DFT results

Formula	Space group	Case	Method	Remark	Surface formation energy [J m-2]
Cs₂TcBr₄I₂	I4/mmm	(100)-oriented surface, 7.8 Å thick layer	rev-vdW-DF2	doubtful: it includes the strain energy of another functional's geometry	0.2
CaMgY₂	P4/mmm	(110)-oriented surface, 7.9 Å thick layer	HSE06	doubtful: it includes the strain energy of another functional's geometry	0.8